wurtzite-stannite copper cadmium germanium sulfide, +0.5% isotropic strain within the (010) plane by HSE06 -> computed band gap 1.8 eV [expt.: unstrained Cu2CdGeS4 (orthorhombic, Pmn21): band gap = 2.05 eV]
Ba5Mg (P-62m) by HSE06 -> computed band gap 0.0 eV
CaIrSiSn (Cmc2_1, no. 36), under 2 GPa by HSE06 -> computed band gap 0.0 eV
AlSe (aluminum monoselenide) (Pnnm, no. 58) by PBEsol -> computed band gap 1.5 eV
ordered Mg0.375Hg0.125Zn0.5Se (P3m1, no. 156), -1% isotropic strain within the (0001) plane by r2SCAN -> computed band gap 1.0 eV
Pb3Mg3SSe5 (P3m1, no. 156) by PBEsol -> computed band gap 0.4 eV
Ag2TiTe3 (Cmc2_1, no. 36) by HSE06 -> computed band gap 0.7 eV
RbHg2ScTe4 (I222, no. 23) by evGW@r²SCAN -> computed band gap 3.0 eV